Computed values

| formula | symmetry | system | functional | result |
|---|---|---|---|---|
| triclinic Zn₈CdSe₉ | P1 | distant pair | DFT (PBEsol) | pair interaction energy (negative = attractive) -0.013 eV |
| trigonal CoPd₄Ni₃ | P3m1 | (112̄0) facet, d_slab = 5.3 Å | DFT (PBEsol) | magnetic moment per atom 0.66 Bohr magnetons per atom |
| Ba2OHI | C2/m | (100) surface, 12.2 Å film | DFT (PBEsol) | E_vac − E_CBM 1.39 eV |
| Zr₄N | - | (110) surface slab, thickness ≈ 11 Å | r2SCAN meta-GGA | work function 3.08 eV |